According to GW (G0W0@r2SCAN), Br4InNa2Tl (space group P2/m) has a theoretical smallest direct gap of 4.348 eV.
At the TASK level, CoCu2Ni3 (space group P3m1) shows a density of states within about 0.2 eV of the Fermi level of 0.861 states/eV per atom, a spin polarisation near the Fermi level of -68.94 % and a largest spin moment on one atom of 1.966 μB.